- triclinic As$_{2}$S$_{3}$ (arsenic trisulfide) (P$\bar{1}$, no. 2), two-dimensional crystal, 1 layer: PBE+D3(BJ) mean distance to the nearest neighbour 2.284 Å, height between the outermost atoms 2.563 Å, lattice constant a 5.873 Å, lattice constant b 8.572 Å
- trigonal In$_{3}$AsSb$_{2}$(11$\bar{2}$0) surface (P3m1, no. 156), 6.8 Å film: GGA-PBEsol ionization potential 4.72 eV
- Si2GeSn (P3m1), (11-20) surface, 8.1 Å film, hydrogen-capped: GGA-PBE ionization potential 4.66 eV
- monoclinic BiSbS$_{3}$ (C2/m, no. 12), two-dimensional crystal, 2 layers: PET-OMat-S+D3(BJ) (machine-learned potential) cleavage energy 0.33 J/m2
- In3GaN4 (Pm): GFN1-xTB (tight binding) bulk modulus 82 GPa
- rhombohedral Sn$_{2}$PbSi(11$\bar{2}$0) surface (R3m, no. 160), 4.5 Å film: GGA-PBEsol mean distance to the nearest neighbour 2.762 Å, distance between the film's outermost nuclei 2.818 Å, shortest distance between two atoms 2.653 Å
- orthorhombic ZrO$_{2}$ (zirconia) (Pca2$_{1}$, no. 29), (010) slab, 15.2 Å film: GGA-PBEsol mean distance to the nearest neighbour 2.065 Å, distance between the film's outermost nuclei 14.34 Å, shortest distance between two atoms 1.970 Å
- cubic YPdGe(110) surface (F$\bar{4}$3m, no. 216), 11.4 Å film: GGA-PBE work function 3.45 eV